(101)-oriented alpha-cristobalite SiO<sub>2</sub> with a silanol number of 4.9 OH/nm2 (all single silanols), reaction O-Zr(C5H5)(OH)2* + H2O → O-Zr(OH)3* + CpH (co-reactant's ligand exchange; following O-H* + ZrCp(NMe2)3 → O-Zr(C5H5)(NMe2)2* + HNMe2 and then O-Zr(C5H5)(NMe2)2* + H2O → O-Zr(C5H5)(NMe2)(OH)* + HNMe2 and then O-Zr(C5H5)(NMe2)(OH)* + H2O → O-Zr(C5H5)(OH)2* + HNMe2; the grafted Zr is bonded to one O of the surface), 1.63 nm² surface cell
functional: r2SCAN+rVV10
ΔE<sub>ZPE</sub> for the forward barrier from the adsorbed state: -0.17 eV
zero-point correction to E<sub>TS</sub> − E(separated reactants): -0.05 eV
ZPE contribution to the adsorption energy of the intact reactant: 0.12 eV
zero-point contribution to the reaction energy, with reactants and products each at infinite separation: 0.01 eV

N<sub>2</sub>O* → NO* + N* on Ir(111) already carrying 7.8 × 10¹⁴ Cl adatoms/cm², 1.03 nm² surface supercell
functional: rev-vdW-DF2
remark: not checked against measurements; the layer rearranges into a higher form than its reference, and a lower one may exist; the search may have missed a lower arrangement of the layer
reaction energy with each species adsorbed separately: -0.42 eV